Crystal & Space group & System & Functional & Remark & Net magnetic moment [μB/atom] \\
\hline
Co$_2$Cu$_2$Ni & P-1 & - & hybrid DFT (HSE06) & - & 0.91 \\
LuCo & R-3m & - & DFT (r2SCAN) & - & 0.47 \\
TiMnCo$_6$ & P4/mmm & (001) plane strained biaxially by +1.5%, remaining dimensions unchanged & v2-sregTM & - & 1.07 \\
Hf$_4$FeIr$_3$ & I4/mmm & - & hybrid DFT (HSE06) & - & 0.28 \\
FePd$_2$PtNi$_4$ & P2/m & - & DFT-PBEsol & doubtful: it relaxed to a cell whose proportions differ from the given one's by over 8% & 0.82 \\
NaRhF6 & R-3 & - & mBEEF & - & 0.25 \\
CoCuO4 & I41md & on the lattice of IrCuO4 & DFT-PBEsol & - & 0.39 \\
CrCoPt2 & P4/mmm & +1.5% biaxial strain in the (001) plane & MGGAC & - & 1.32 \\